Calculated properties

When Zn_Hf near the a-HfO₂/a-InGa₃Zn₂O₈ interface (1.7 Å into the amorphous HfO2 from interface 1, at a site bonded to 6 O) is calculated with r²SCAN (remark: one site in one model; a metastable level in HSE06; involves a charge at which the stack's own anions bond to each other; not converged with the cell's size; the same calculation in HSE06 missed its lab check), the E(0/-1) − EV, with EV of amorphous InGa₃Zn₂O₈ is 1.54 eV.
We ran ωB97M-V/C-PCM//B3LYP-D4 on the aqueous oxidation of the Ge-Ge bond of GeH2(GeH3)-GeH3 (a cluster model of germanium) by H2O2 (no further explicit waters, etchant at 1 mol/L, one-step oxidation) (remark: this method missed its lab check) and found that its Gibbs free energy of the reactant complex relative to the separated reactants at 25 °C is 33.2 kJ mol⁻¹ and its relative Gibbs energy of the post-reaction complex (25 °C, separated reactants as zero) is -326.6 kJ mol⁻¹.